First-principles data

compound; symmetry; system; functional; result
ordered Ta0.5Nb0.5Ti3Si4; Fmmm; -; AM05; density of states within about 0.4 eV of the Fermi level 0.617 states/eV per atom
Ge2As2Te5; P-3m1; bismuth incorporated on the germanium sublattice (Bi_Ge), 1 in 8; rev-vdW-DF2; "calculated widest gap near the Fermi level 0.233 eV; calculated gap between filled and empty levels 0.000 eV"
W2Se3Te; P3m1; neutral Se vacancy (site 3 of 3), 24-atom cell, from the pure elements; rev-vdW-DF2; defect formation energy 3.13 eV
δ-WN(11-20) surface; -; 8.6 Å film; PET-OMat-S (machine-learned potential); surface energy 1.75 J/m2